Computed values

Task: estimate the BEEF-vdW, on RPBE's structures result for a (011)-oriented surface of Mn-Fe compound Mn₃Fe (P1) (slab: large) (remark: relaxed again to a volume 10% smaller than its try's).
Answer: N adsorption energy (BEEF-vdW) -1.44 eV

Q: What does BEEF-vdW, on RPBE's structures give for a (100)-oriented surface of calcium cobalt silicide (CaCo₂Si₃) (Cmcm)?
A: The N adsorption energy (BEEF-vdW) is -1.61 eV.

Q: What does BEEF-vdW, on RPBE's structures give for a (010)-oriented surface of V-W compound VW (Cmmm) (slab: large)?
A: The N adsorption energy (BEEF-vdW) is -2.29 eV, the O adsorption energy (BEEF-vdW) is -2.25 eV and the BEEF-vdW adsorption energy difference (N minus O) is -0.04 eV.

Q: What does BEEF-vdW, on RPBE's structures give for a (211)-oriented surface of hafnium nickel arsenide (HfNi₄As₂) (P4₂/mnm)?
A: The N adsorption energy (BEEF-vdW) is -0.11 eV.

Q: What does BEEF-vdW, on RPBE's structures give for a (121)-oriented surface of Mn-Au compound MnAu₄ (I4/m)?
A: The N adsorption energy (BEEF-vdW) is 2.03 eV.

Q: What does BEEF-vdW, on RPBE's structures give for a (101̄1)-oriented surface of Ca-Ag-Al compound Ca₃Ag₂Al₇ (R3̄m)?
A: The N adsorption energy (BEEF-vdW) is -1.15 eV.

Q: What does BEEF-vdW, on RPBE's structures give for the B19 MoRh (100) surface (slab: large)?
A: The N adsorption energy (BEEF-vdW) is -1.14 eV, the O adsorption energy (BEEF-vdW) is -1.36 eV and the BEEF-vdW adsorption energy difference (N minus O) is 0.23 eV.

Task: estimate the BEEF-vdW, on RPBE's structures result for the (110) surface of Co2FeGa (Fm-3m) (slab: large).
Answer: N adsorption energy (BEEF-vdW) -0.43 eV, O adsorption energy (BEEF-vdW) -0.44 eV and BEEF-vdW adsorption energy difference (N minus O) 0.01 eV